orthorhombic Ti2NbWCo8 (space group #25), -1% biaxial strain in the (010) plane by PBEsol -> near-Fermi-level density of states (DOS, window half-width ≈ 0.4 eV) 1.462 states/eV per atom, spin polarization near the Fermi level -5.92 %, maximum local spin moment 0.250 Bohr magnetons, average in-plane stress (tensile positive) -4.947 GPa
orthorhombic Ti2SiGeO8 (space group #44) by LDA -> atomic volume 9.3 Å3/atom
tetragonal TiZr2VN4 (space group #99) by LDA (remark: doubtful: it includes the strain energy of another functional's geometry) -> ΔHf -2.13 eV atom⁻¹
orthorhombic silica (SiO2) (space group #46) by PBE -> unit-cell parameter a 10.00 angstrom, lattice parameter b 8.605 angstrom, lattice parameter c 5.151 angstrom, D_calc 1.800 g/cm^3, mean nearest-neighbour (NN) spacing 1.632 angstrom, shortest Si–neighbor distance in the first coordination shell 1.625 angstrom [experiment: SiO2 (amorphous, fused quartz glass): density 2.2 g/cm³ (293 K)]
trigonal WMoIr3Al7 (space group #149) by MACE-MPA-0 (machine-learned potential) -> atomic volume 14.7 Å3/atom
tetragonal Au4BN2Cl (space group #123) by PBE -> near-Fermi-level density of states (DOS, window half-width ≈ 0.2 eV) 0.188 states/eV per atom
hexagonal indium monotelluride (InTe) (space group #194), on the lattice of InSe by r2SCAN+D3(BJ) (remark: without LO-TO splitting) -> ω_max(Γ) 243 1/cm
monoclinic SrC2N2S2 (space group #15), -2.4% uniaxial strain along [010] by PBEsol -> strain energy 1.042 meV atom⁻¹, uniaxial stress (tension positive) -0.700 GPa
molybdenum diselenide (MoSe2), ultrathin sheet, +3% biaxial strain in its plane by GFN1-xTB (tight binding) -> calculated Eg^dir 1.017 eV
rhombohedral Ba2LaSbO6 (space group #148) by PBEsol -> lowest ω_opt(Γ) (< 0 if imaginary) 34.27 1/cm, average electronic part of the relative permittivity 4.373, static refractive index n(0) averaged over directions 2.091, ne − no -0.029
Ba2FeNbO6 (space group P4/mmm) by HSE06 -> calculated band gap 0.00 eV
orthorhombic In3GaTe3Se (space group #71) by PET-OMAD-S (machine-learned potential) (remark: without LO-TO splitting) -> ω_max(Γ) 139 1/cm
VNbO4 (space group I-4m2), spins ferromagnetic by r2SCAN -> near-Fermi-level density of states (DOS, window half-width ≈ 0.4 eV) 0.314 states/eV per atom, spin polarization near the Fermi level 85.23 %, maximum local spin moment 1.791 Bohr magnetons
La2Ag3Pd3Al4 (space group Amm2) by PBEsol (remark: doubtful: it includes the strain energy of another functional's geometry) -> ΔHf -0.60 eV atom⁻¹
orthorhombic manganese selenate (MnSeO4) (space group #62) by r2SCAN+rVV10 (remark: not the ground state) -> maximum local spin moment 4.521 Bohr magnetons [experiment: ordered moment 4.95 μB (β, ZnSO4 type, for Mn, 5 K, neutron diffraction)]
orthorhombic indium niobate (InNbO4) (space group #65), +2.4% biaxial strain in the (010) plane by PET-OMat-S (machine-learned potential) -> strain energy 21.57 meV atom⁻¹, average in-plane stress (tensile positive) 10.62 GPa
trigonal magnesium silicon arsenide (MgSiAs2) (space group #156) by MACE-MPA-0 (machine-learned potential) -> ΔHf -0.16 eV atom⁻¹
WMoS4, ultrathin sheet, -2% uniaxial strain in its plane, at right angles to a shortest lattice vector by HSE06@PBE -> EA 3.67 eV
HfZrN2I2, ultrathin sheet by PBE0@PBE -> calculated Eg^dir 3.756 eV
orthorhombic HfPN3 (space group #38) by vdW-DF-cx -> ΔHf -1.08 eV atom⁻¹
YInAlN3 (space group Imm2), at 8 GPa by HSE06@PBE -> calculated band gap 2.70 eV
Al4InN5 (space group Immm) by PET-OMat-S (machine-learned potential) -> shear modulus (VRH average) 149.7 GPa, Young's modulus E in the Hill approximation 366.2 GPa, Hill-averaged Poisson ratio 0.223, polycrystalline longitudinal elastic wave velocity vl 9.010 km s⁻¹, vt (polycrystal) 5.381 km s⁻¹, elastic Debye temperature θD 840.0 K
BiSbSTe2 (space group R3m) by r2SCAN+D4 -> shear modulus (VRH average) 14.45 GPa, Young's modulus E in the Hill approximation 37.77 GPa, elastic modulus C11 65.35 GPa, elastic modulus C12 37.82 GPa, elastic modulus C13 19.27 GPa
trigonal Fe2Mn (space group #164) by PBEsol (remark: not the ground state) -> atomic volume 10.1 Å3/atom